Calculated properties

Calculations on CCCCC adsorbed on Mo(110) with rev-vdW-DF2 yield a nearest-neighbour C_ads–Mo_surf distance of 2.04 Å and a maximum C-C bond length within the adsorbate of 1.45 Å.